When an O atom (bonded to 2 In, 1 Ga and 1 Zn; 2.68 Å from the defect) at an O vacancy (charge 0; the missing O was bonded to 2 In and 2 Zn; nearest metals In at 1.7 Å, Zn at 1.9 Å, In at 2.1 Å, Zn at 2.1 Å and Ga at 3.4 Å) in amorphous InGaZnO4 of low density (5.24 g/cm³) is calculated with r2SCAN (remark: such values missed their lab check; a learned potential made the glass), the ¹⁷O NMR quadrupolar coupling parameter C_Q is 2.22 MHz and the asymmetry parameter of the nuclear quadrupole interaction is 0.89.